Computed values

With r²SCAN with HSE06 band edges, we obtain for P on As's site in Sr2Zn2As3 (C2/m) (site 4i at 0.11 0 0.96, in the growth that favours it most) a defect formation energy with E_F halfway between the VBM and CBM of 0.05 eV.
Calculations on the point defect S_Ge in Ag2GeTeS2 (#44) (growth conditions giving the lowest defect formation energy) with r²SCAN+rVV10 with HSE06 band edges yield a defect formation energy with E_F halfway between the VBM and CBM of 2.05 eV.
Calculations on Cs vacancy in CsSmSiS4 (P212121) (in the growth that favours it most) with r²SCAN+rVV10 with HSE06 band edges (remark: further charges may be stable) yield a defect formation energy with E_F halfway between the VBM and CBM of 0.01 eV.
Calculations on interstitial Zr in MgZrN2 (R-3m) (in the growth that favours it most) with r²SCAN with HSE06 band edges (remark: further charges may be stable) yield a defect formation energy with E_F halfway between the VBM and CBM of 2.21 eV.
With r²SCAN with HSE06 band edges, we obtain for the point defect As_i in AlN (growth conditions giving the lowest defect formation energy) a defect formation energy with E_F halfway between the VBM and CBM of 9.48 eV.
Calculations on the point defect Va_I in alpha-BeI2 (atomic chemical potentials pinned by the products of host decomposition) with r²SCAN+rVV10 with HSE06 band edges yield a defect formation energy with E_F halfway between the VBM and CBM of 2.00 eV.
Calculations on the point defect N_S in SnBaS3 (#62) (growth environment most conducive to this defect, lattice site 4c (0.47, 0.25, 0.1)) with r²SCAN+rVV10 with HSE06 band edges (remark: further charges may be stable) yield a defect formation energy with E_F halfway between the VBM and CBM of 3.14 eV.
Calculations on the point defect Br_Se in 1T-SnSe2 (#164) (growth conditions giving the lowest defect formation energy) with r²SCAN+rVV10 with HSE06 band edges yield a defect formation energy with E_F halfway between the VBM and CBM of 0.06 eV.
Calculations on the point defect Ge_As in CuMgAs (#129) (growth conditions giving the lowest defect formation energy) with r²SCAN with HSE06 band edges yield a defect formation energy with E_F halfway between the VBM and CBM of 0.82 eV.
With r²SCAN with HSE06 band edges, we obtain for the point defect Bi_i in InBi3O6 (#148) (growth conditions giving the lowest defect formation energy) (remark: further charges may be stable) a defect formation energy with E_F halfway between the VBM and CBM of 2.51 eV.
With r²SCAN+rVV10 with HSE06 band edges, we obtain for N on Te's site in Cu2BeSiTe4 (I-42m) (in the growth that favours it most) a defect formation energy with E_F halfway between the VBM and CBM of 2.85 eV.
Calculations on N on S's site in As2SeS2 (P21/c) (site 4e at 0.37 0.63 0.38, in the growth that favours it most) with r²SCAN+rVV10 with HSE06 band edges (remark: further charges may be stable) yield a defect formation energy with E_F halfway between the VBM and CBM of 2.70 eV.
With r²SCAN with HSE06 band edges, we obtain for the point defect Fe_Ta in TaGaSrO5 (#15) (growth conditions giving the lowest defect formation energy) a defect formation energy with E_F halfway between the VBM and CBM of 1.33 eV.
Calculations on the point defect Ni_W in 2H-WS2 (#194) (growth conditions giving the lowest defect formation energy) with r²SCAN+rVV10 with HSE06 band edges yield a defect formation energy with E_F halfway between the VBM and CBM of 2.99 eV.
With r²SCAN with HSE06 band edges, we obtain for the point defect Sc_Ca in Sc2CaO4 (#227) (growth conditions giving the lowest defect formation energy) (remark: further charges may be stable) a defect formation energy with E_F halfway between the VBM and CBM of -1.83 eV.
Calculations on the point defect F_As in ZnBaAsF (#129) (growth conditions giving the lowest defect formation energy) with r²SCAN with HSE06 band edges (remark: further charges may be stable) yield a defect formation energy with E_F halfway between the VBM and CBM of 2.21 eV.